crystal; case; theory; remark; C_Q (e²qQ/h) of ¹⁷O [MHz]; electric-field-gradient (EFG) asymmetry η
low-density amorphous InGaZnO4 (5.24 g/cm³); "O atom (bonded to 2 Ga and 1 Zn; 3.70 Å from the defect) at interstitial H (charge -1; as H on metal; nearest metals Zn at 1.6 Å, Zn at 1.7 Å, In at 3.3 Å, Zn at 3.4 Å and Zn at 3.4 Å)"; r²SCAN; "such values missed their lab check; a learned potential made the glass; usually not the lowest form at this charge"; 5.34; 0.63